NiPt2Fe3 (C2/m), (100) slab, 12.8 Å slab by HSE12s -> E_vac − EF 4.64 eV
AuAgCs2Br3Cl3 (Fmm2) by GGA-PBEsol -> orientationally averaged effective hole mass (harmonic average) 0.246 m₀, mixing energy relative to Cs2AgAuCl6 and Cs2AgAuBr6 in the I4/mmm structure 3.282 meV per atom
AgYBaS2Se (Cmcm), neutral Ba(i), 36-site supercell, all Δμ = 0 relative to the elemental phases by r²SCAN (remark: doubtful) -> formation energy E_f 1.86 eV
Au3Sb2 (R-3m) by GGA-PBEsol -> N(E) within ~0.2 eV of EF 0.422 states/eV per atom
GeSi3C (R3m), Ga(Si) (site 3 of 6), on 1 of 18 sublattice sites by r²SCAN -> N(E) within ~0.4 eV of EF 0.095 states/eV per atom
Cs2TeO3 (P3), Ga(Te), on 1 of 6 sublattice sites by GGA-PBEsol -> total magnetic moment per cell 1 Bohr magnetons, highest spin moment of any atom 0.254 Bohr magnetons
Fe2ZnAl (I4/mmm), Hg substituting for Zn, 1 in 9 by vdW-DF -> N(E) within ~0.4 eV of EF 0.717 states/eV per atom, spin polarization near the Fermi level -56.49 %, total magnetic moment per cell 36.85 Bohr magnetons, highest spin moment of any atom 2.160 Bohr magnetons
Pt2HfS3Se3 (Cm) by rVV10 (remark: doubtful) -> orientationally averaged effective hole mass (harmonic average) 0.719 m₀
KRuOCl4 (C2/m) by HSE06+D3(BJ) -> magnetic moment per atom 0.14 μB/atom
BaMg2Ge2 (I4/mmm), Sn substituting for Mg, 1 in 10 by HSE -> N(E) within ~0.4 eV of EF 0.314 states/eV per atom
Cs2CdSnTe4 (I-42m) by LC-ωPBE -> calculated E_gap 6.16 eV
GePtO4 (Cmmm) by r²SCAN -> volume 10.1 Å^3/atom
Fe7B3 (P6_3mc), C(B), on 1 of 12 sublattice sites by HSE (remark: doubtful: it includes the strain energy of another functional's geometry) -> substitution energy 1.40 eV
CrLiBr4, sheet by DFT-LDA -> highest spin moment of any atom 2.910 Bohr magnetons
VRu4Ge3 (I4/mmm) by GGA-PBEsol -> magnetic moment per atom 0.10 μB/atom
Y4SbAsSe2 (P2/m), neutral Y(i), periodic cell with 32 atoms by r²SCAN -> largest host-atom relaxation distance 0.624 angstrom